Calculated properties

## Rb3K3Au2O2 (P-4m2), -2.4% uniaxial strain along [110]
DFT-PBE results
mean transverse strain: 0.666 %

## PbCdSeTe (R3m, No. 160), [0001] axis strained uniaxially by +0.8%
DFT-r2SCAN results
mean transverse strain: -0.280 %

## gamma-cuprous bromide, [111] axis strained uniaxially by +1%
DFT-PBEsol results
remark: doubtful
mean transverse strain: -0.368 %

## Y3Si6N11 (P4bm), -2% uniaxial strain along [001]
DFT-PBE results
mean transverse strain: 0.288 %

## Sb2SeTe2 (R3m, No. 160), [1-100] axis strained uniaxially by -0.5%
PBE+D3(BJ) results
mean transverse strain: 0.210 %

## Sr2Cu3O4Br2 (I4/mmm, No. 139), [001] axis strained uniaxially by +0.5%
DFT-PBEsol results
mean transverse strain: -0.046 %

## Ag3AsS3 (R3c), -1.5% uniaxial strain along [0001]
DFT-PBEsol results
mean transverse strain: 0.512 %

## Ti7CN6 (R-3m), -2.4% uniaxial strain along [1-100]
DFT-r2SCAN results
mean transverse strain: 0.562 %

## SnPtSe4 (P-3m1), +1.5% uniaxial strain along [11-20]
PBE+D3(BJ) results
mean transverse strain: -0.684 %

## LaCeBr6 (P-6, No. 174), [0001] axis strained uniaxially by +3%
DFT-PBE results
mean transverse strain: -1.603 %

## Co6TiSiGe5 (P6mm, No. 183), [0001] axis strained uniaxially by -0.75%
DFT-PBEsol results
mean transverse strain: 0.228 %

## BiPd (P63/mmc), +2.4% uniaxial strain along [1-100]
DFT-PBEsol results
mean transverse strain: -0.987 %

## MnSnNP (P3m1, No. 156), [1-100] axis strained uniaxially by +0.5%
DFT-PBEsol results
mean transverse strain: -0.121 %

## NiAs-type NiBi (P63/mmc), +1% uniaxial strain along [0001]
DFT-r2SCAN results
mean transverse strain: -0.370 %

## Hg4SeTe3 (R3m), +0.5% uniaxial strain along [0001]
DFT-PBE results
mean transverse strain: -0.135 %

## In2AlGaSSe3 (P3m1, No. 156), [1-100] axis strained uniaxially by -1.6%
PBE+D3(BJ) results
mean transverse strain: 0.381 %

## wurtzite Si0.5Ge0.5 (P6_3mc, No. 186), [0001] axis strained uniaxially by -1.2%
DFT-PBE results
mean transverse strain: 0.159 %

## TaVC2 (P-6m2, No. 187), [0001] axis strained uniaxially by -1%
DFT-PBE results
mean transverse strain: 0.298 %

## GaAl2 (P-3m1), +1.5% uniaxial strain along [0001]
DFT-PBE results
mean transverse strain: -0.170 %

## BaSr2Sn3O9 (P4/mmm, No. 123), [110] axis strained uniaxially by +0.8%
DFT-r2SCAN results
mean transverse strain: -0.194 %

## rubidium graphite (RbC8) (P6/mmm, No. 191), [0001] axis strained uniaxially by -2%
DFT (LDA) results
mean transverse strain: 0.044 %

## ThRu2Ge2 (I4/mmm, No. 139), [110] axis strained uniaxially by +1.6%
DFT-r2SCAN results
mean transverse strain: -0.404 %

## KLaRu2O6 (P4/mmm, No. 123), [001] axis strained uniaxially by +2.4%
DFT-PBE results
mean transverse strain: -0.936 %

## MgSiO3 (R32), +1.2% uniaxial strain along [1-100]
DFT-PBE results
mean transverse strain: -0.299 %